| compound | symmetry | case | functional | remark | result |
|---|---|---|---|---|---|
| second transition state in the aqueous cleavage of the Si-N bond of Si(OH)-NH at a corner of the cage Si4(NH)6, whose other corners bear H (a cluster model of silicon nitride) by OH⁻ | - | 3 further explicit waters, etchant at 1 mol/L, associative path; at this point: Si-N breaks and 2 H transfers | B3LYP-D4/C-PCM | - | Si-N bond distance (bond to the leaving group) 2.013 Å; imaginary frequency (absolute value) 1069 cm^-1 |
| cleavage of hydrogen from surface-bound CH2NH2, with CHNH2 and H both staying adsorbed, on NbSi2(10-12) terminated by silicon | - | - | optB88-vdW//rev-vdW-DF2 | the same calculation in rev-vdW-DF2 missed its lab check; the surface itself rearranges | forward activation barrier from the adsorbed reactant 1.15 eV |
| amorphous SiO2 | - | one H2O molecule, at one cell's bottleneck, centred 1.96 Å from the nearest atom of the undisturbed glass, closest contact O to Si 2.01 Å, at the transition state | r2SCAN+rVV10 | a learned potential made the glass; what the saddle joins is unconfirmed; the barrier is only a lower bound for its path | net charge of the molecule from Bader analysis 0.03 e; largest bond distance within the molecule 0.969 Å; maximum displacement magnitude among the glass matrix atoms 0.39 Å; strain energy of the glass network 1.21 eV |
| EtSH adsorbed on bare bixbyite In2O3(111) | - | adsorbed without dissociation, 0.56/nm² | HSE06-D3//r2SCAN+rVV10 | not checked against measurements; at best metastable, as a reacted form is lower in r2SCAN+rVV10 | E_slab+ads − E_slab − E_ads,free -1.07 eV |
| gaseous Ir(HCOO)F5 | - | - | PW6B95-D3(BJ)//ωB97X-D3(BJ) | the doublet is spin-contaminated, so the true gap may be twice this; strong spin-orbit coupling is left out | energy of the doublet relative to the quartet 14.8 kJ/mol |
| amorphous phase of Al2SiO5 | - | one Ar atom, lowest-energy site in one cell, centered 2.46 Å from the nearest atom of the pristine glass, shortest contact Ar–O 2.73 Å | PBE0-D3(BJ) on r2SCAN+rVV10 geometries | not checked against measurements; a learned potential made the glass | solution energy (relative to the free gas, negative if bound) 0.34 eV |
| Ir | Fm-3m | interstitial B at the intrinsic stacking fault on (111) | r2SCAN | not checked against measurements | segregation energy at the lowest-energy site in the fault (negative = bound) 0.248 eV; segregation energy at the lowest-energy site near the fault (negative = bound) 0.029 eV |
| a single H adatom on bare TiN(100) | - | - | RPBE | not checked against measurements; the program warned about an electronic state | E_ads (vs. isolated atom, negative = bound) -1.966 eV |
| free-standing brookite TiO2 nanosheet with (100) faces and 3 cation layers | - | indexing cell: 9.2 × 5.4 × 5.1 Å, adsorbates: none | HSE06 on r2SCAN+rVV10 geometries | not checked against measurements; these methods wrongly put other TiO2 phases below rutile | relative energy with respect to the bulk rutile phase (P42/mnm) 524.3 meV per cation; parent-crystal energy referenced to the bulk P42/mnm rutile phase -41.7 meV per cation |
| o-HfO2 | Pca21, no. 29 | V_O, charge +1, spin 1/2, on the O site with 3 Hf at a mean 2.10 Å, about C1 symmetry, nucleus: O with 3 Hf at 2.05 to 2.14 Å, 3.24 Å from the atom with the most spin, mean of 2 alike | HSE06 | the electron may be partly the host's own | isotropic ¹⁷O hyperfine constant A_iso -12.5 MHz; ¹⁷O anisotropic hfi parameter (A∥ − a)/2 -3.63 MHz; CQ(¹⁷O) 1.22 MHz; EFG asymmetry parameter η 0.68; net unpaired spin inside the atomic Voronoi polyhedron 0.049 electrons; s-orbital spin population in the atom's PAW sphere 0.001 electrons |
| gaseous MnI(CO)5 | - | name: pentacarbonyliodomanganese | ωB97X-D3(BJ) | - | manganese–iodine distance 2.650 Å; shortest central atom–ligand distance d(Mn–C) 1.819 Å; max. central atom-ligand distance d(Mn-C) 1.878 Å; smallest carbon–manganese–carbon angle 90 °; maximum C-Mn-C angle 172 °; smallest C–Mn–I bond angle 86 ° |
| NiSi | Pnma, no. 62 | Ge interstitial migration, c > a > b | r2SCAN | - | Q_Bader(Ge), lowest-energy state 0.23 e; μ(Ge) in the lowest-energy state 0.0 μ_B; relaxation volume Ω_rel of the lowest-energy state 21.7 Å3; d_min(Ge-Ni) in the lowest-energy configuration 2.19 Å; d_min(Ge-Si) in the lowest-energy configuration 2.56 Å |
| vacancy-compensated 12.5 cation% Y-doped HfO2 in the polar Pca21 structure (3.12% of O sites vacant, dopants grouped on neighbouring cation sites) | - | Hf28Y4O62 supercell, cell shape and volume relaxed to zero stress | HSE06 | not checked against measurements | B_VRH 201 GPa; VRH shear modulus 92 GPa |
| BH3 on OH/H-terminated Si(100)-(2×1), one of each per dimer, with the OH groups all on one side of the dimer row | - | adsorbed without dissociation, 0.85/nm² | HSE06-D3//r2SCAN+rVV10 | not checked against measurements | adsorption energy referenced to half a gas-phase B2H6 molecule -0.11 eV |
| low-density amorphous InGaZnO4 (5.24 g/cm³) | - | Ga atom (bonded to 4 O at 1.80 to 1.89 Å), defect-free quenched configuration #6 | HSE06 on r2SCAN geometries | such values missed their lab check; a learned potential made the glass; the sign means little, as η is near 1 | ⁷¹Ga QCC (C_Q) 15.1 MHz |
| the aqueous reaction H2O + H8Si4 (SMILES [SiH2]1[SiH2][SiH2][SiH2]1) → SiH2(OH)(SiH2SiH2SiH3) | - | undissociated molecules at 1 mol/L in pure water, no explicit solvent | ωB97M-V/C-PCM//B3LYP-D4 | checked against only a few measurements | reaction free energy at 25 °C -96.9 kJ mol⁻¹ |
| Zr-substituted ZnO (P63mc, Zn-site dopant fraction 1.39%, dopant density 5.9×10²⁰ cm⁻³) | - | periodic dopants in the neutral charge state, lattice vectors of the r2SCAN-relaxed undoped host, spin-orbit effects omitted | TASK on r2SCAN geometries | the same calculation in HSE06 missed its lab check | free-carrier optical mass for light polarised along c (rigid-band host, equal electron concentration) 0.447 m_e; free-carrier optical mass for light polarized perpendicular to c (rigid-band host, equal electron concentration) 0.467 m_e |
| CoSi2 | Fm-3m, no. 225 | isolated [100] wire in vacuum, 0.6 nm in diameter,, modeled as a periodic Co4Si8 cell of 12 atoms | RPBE on rescaled r2SCAN geometries | not checked against measurements; partly reconstructed from the ideal cut | energy per atom relative to the bulk crystal at 0 K 0.912 eV atom⁻¹; excess energy normalized by the nominal surface area at 0 K 1.71 J/m^2 |
| 4H-SiC(0001), with one H on each top Si atom | - | reaction Si-H* + Hf(NMe2)4 → Si-NMe2* + HfH(NMe2)3 (Hf(NMe2)4 = tetrakis(dimethylamido)hafnium), 0.98 nm² cell, gas at 10 Pa | transition-state theory on rev-vdW-DF2//r2SCAN+rVV10 | this method missed its lab check on sticking probabilities; on the hexagonally stacked one of this polytype's two terraces; with estimated vibrations | base-10 logarithm of the per-site net rate in s⁻¹ at 150 °C, assuming no competing reactions -24.0; base-10 logarithm of the per-site net rate in s⁻¹ at 250 °C, assuming no competing reactions -20.4; base-10 logarithm of the per-site net rate in s⁻¹ at 350 °C, assuming no competing reactions -18.0; base-10 logarithm of the per-site net rate in s⁻¹ at 450 °C, assuming no competing reactions -16.2 |
| β-Si3N4(0001) with 6.0 NH2/nm² and 6.0 NH/nm² | - | band of the antisymmetric N-H stretch of NH2 bonded to Si (one mode per cell) at the reacting site before the step N-MoF5* + N2H4 → N-MoF4(NHNH2)* + HF (earlier: MoF6 binds at N-H and loses F as HF; one surface proton had also moved), supercell cross-section 1.5 nm² | PBEsol | - | average length of the bonds undergoing the stretching vibration 1.022 Å |
| excess Cu atom in non-crystalline TeO2 | - | charge state q = 0, arithmetic mean over cells | HSE06 on r2SCAN geometries | not checked against measurements; a learned potential made the glass; charge or spin leaves the guest in some cells | activation barrier for moving 10 Å from the ground-state site 1.22 eV |
| Na substituting for Mo in free-standing monolayer 2H-MoS2 | - | - | dielectric-dependent range-separated hybrid r2SCAN | such values missed their lab check | E(-1/-2) - E_VBM 2.48 eV; E_CBM - E(-1/-2) 0.27 eV; (-1/-2) charge transition level relative to the vacuum level -4.18 eV |
| bilayer of α-In2Se3 (fourfold side up) on α-In2Se3 (fourfold side down) midway between AbBcA BaCcB and AbBcA CbAaC stacking | - | εxx = εyy = -2%, atomic planes listed from the bottom, A/B/C for anions and a/b/c for cations | r2SCAN+rVV10 | not checked against measurements; a layer's own planes slip at some shifts, so it may keep its form only by symmetry | stacking energy with respect to AbBcA BaCcB 18.98 meV per unit cell; van der Waals gap (distance between facing atomic planes) 3.249 Å |
| dissociation of an isolated PtS2 molecule into PtS and S⁻ upon capture of a free electron | - | - | PBE0-D3(BJ)//ωB97X-D3(BJ) | not checked against measurements | thermodynamic threshold energy at 0 K 1.39 eV |
| alpha-Al2O3 | R-3c | interstitial H next to interstitial H, charge 0, Ci symmetry | HSE06 at r2SCAN's lattice | - | H–H bond length at the defect 0.716 Å |
| MoO2Cl2(a) → MoOCl2(a) + O(a) on Si-terminated t-MoSi2(112) predosed to a coverage of 4.8 Cl atoms/nm² | - | cell cross-section 1.24 nm^2 | rev-vdW-DF2 | the saddle has no imaginary mode on a rigid slab; the surface itself rearranges; the layer rearranges into a higher form than its reference, and a lower one may exist | stretched Mo-O bond length in the TS geometry (bond breaking) 2.18 Å; net Bader charge on the adsorbate in the activated complex -2.81 e |
| atomic F adsorbed on graphite(0001) | - | 0.77/nm² coverage | r2SCAN+rVV10 | - | distortion energy of the surface on adsorption 0.84 eV; ΔE_int of the deformed adsorbate and slab -2.39 eV; ΔEc,nl on adsorption (nonlocal dispersion term) -0.08 eV; ΔZPVE upon adsorption 0.06 eV; ω_max of the adsorbate (harmonic) 421 cm^-1 |
| clean (110) surface of NiAl | - | C atom (bonded to 3 H and C; 4.0 Å above the adsorbate-free surface's top heavy atom) of intact adsorbed iPrOH, adsorption density 1.08 nm⁻² | r2SCAN ΔSCF on r2SCAN+rVV10 geometries | its lab check passed, but had no case like this; the hole is probably overscreened in this small cell; a charge-transfer final state, so the main line may lie higher | BE(C 1s) relative to the Fermi edge with single-line experimental calibration 286.02 eV |
| CsCl-type OsAl(110) with one adsorbed H atom per cell | - | 102 Å² surface cell | r2SCAN | not checked against measurements; the bare face reconstructs in this cell | share of surface-reflected electrons that conserve k∥ 0.68; R_inter (fraction of electrons reflected into another band) 0.38 |
| gas-phase dissociation RuH4⁺ (rearranged) → RuH3⁺ (rearranged) + H | - | - | ωB97M-V//ωB97X-D3(BJ) | not checked against measurements | D(0 K) 2.76 eV |
| polar orthorhombic (Pca21) ZrO2 with Al on 6.25% of the cation sites and compensating vacancies on 1.56% of the O sites | - | (111) film at +1% biaxial strain, one quasi-random Zr30Al2O63 cell, uniform polarization reversal with the polar and spacer layers swapping roles | r2SCAN+rVV10 | not checked against measurements | activation barrier for ferroelectric switching 26.5 meV per formula unit; energy difference between the reversed and initial states at fixed dopant positions 24.9 meV per formula unit; switched charge density along c divided by two (Ps) 36.5 μC cm⁻²; out-of-plane spontaneous polarization 21.0 μC cm⁻² |
| Pd16S7 | I-43m, no. 217 | DFT-r2SCAN optimised crystal structure | r2SCAN with spin–orbit coupling | - | ballistic-limit conductance per cross-sectional area, current crossing the (001) plane 0.253 ×10¹⁵ S/m²; ballistic-limit conductance per cross-sectional area, current crossing the (110) plane 0.252 ×10¹⁵ S/m²; ballistic-limit conductance per cross-sectional area, current crossing the (111) plane 0.249 ×10¹⁵ S/m² |